Computed values

## Pd₅BiSe₂, Sb replacing Bi (Sb(Bi)) in a sheet, substituted fraction x = 1/4
r2SCAN+SOC results
vacuum work function: 4.94 eV

## Ag₈Zn₂Ga, slab cut parallel to the (001) plane, thickness: approx. 12 Å, indexing: ordered cell, substitution: Li for outermost Ag
DFT-HSE06 results
vacuum work function: 3.23 eV